Q: What does DFT-r2SCAN give for Sn2PbCdS4 [P4/mmm] (remark: doubtful: the cell and its end members may not have kept one structure)?
A: The formation energy referenced to the Pm-3m phases of Sn3CdS4 and Pb3CdS4 is 3.511 meV/atom.